- NaSnCl3 (space group R3c): HSE06 ΔHf -1.4 eV per atom
- KAsS2 (space group Cc, no. 9): r2SCAN ΔHf -0.8 eV per atom
- Li3Pt3H4 (space group Pmmm, no. 47): PBEsol ΔHf -0.5 eV per atom
- WOsBe (space group Ima2, no. 46): r2SCAN ΔHf -0.2 eV per atom
- HfSnN2 (space group R3m, no. 160): r2SCAN ΔHf -0.8 eV per atom
- In2(CH3)4(B12H12) (space group C2/m): r²SCAN+rVV10 ΔHf -0.2 eV per atom
- Ni3Ga2Si (space group P6/mmm, no. 191): r2SCAN ΔHf -0.3 eV per atom
- AcH2 (space group Fm-3m): r2SCAN ΔHf -0.7 eV per atom
- WMo2S6 (space group Cm): r²SCAN+D4 ΔHf -1.0 eV per atom
- LiMg2AlTe4 (space group I-4, no. 82): r²SCAN+rVV10 ΔHf -0.9 eV per atom
- LiHg2InTe4 (space group I-42m): PBEsol ΔHf -0.4 eV per atom
- Cs3RbKI5 (space group R3m, no. 160): r²SCAN+rVV10 ΔHf -1.7 eV per atom
- Li3Zn (space group Fm-3m): r2SCAN ΔHf -0.1 eV per atom
- Rb2SnBi2 (space group Ibam, no. 72): r²SCAN+rVV10 ΔHf -0.4 eV per atom
- BaInSn2 (space group P4/mmm): r2SCAN ΔHf -0.4 eV per atom
- ZrBe13 (space group Fm-3c, no. 226): r2SCAN ΔHf -0.2 eV per atom